Computed values

RPBE//r²SCAN+rVV10 predicts that the ligand transfer F* + SiCl4 → Cl* + SiFCl3, which hands Cl to a top Al atom (originally bonded to 3 O and 3 F; already with 1 Cl in place of as many F) on fluorinated α-Al2O3(0001), θ(F) = 15.3 nm⁻² (1.37 nm² cell) (remark: r2SCAN+rVV10 missed its lab check on barriers; a higher saddle may lie on the way; a surface atom is also pulled from its site) has an activation barrier (from the adsorbed state) of 1.73 eV, a transition-state energy (relative to the separated reactants) of 1.92 eV, a reverse barrier (from the adsorbed products) of 0.89 eV and an overall barrier (largest rise from any state to a later one, desorption included) of 1.92 eV.
HSE06-D3(BJ)//r²SCAN+rVV10 gives the etch step (*O)2SiF2 + HF(g) → (*O)SiF3 + *OH (HF breaking the Si-O back bond, with a neighbouring group of the surface as the proton's relay; once the site has reacted with 1 HF) on α-cristobalite SiO2(101) with 4.9 single silanols per nm² (1.63 nm² cell) (remark: r2SCAN+rVV10 missed its lab check on barriers) an activation barrier (from the adsorbed state) of 1.71 eV, a transition-state energy (relative to the separated reactants) of 1.16 eV and a reverse barrier of 1.55 eV.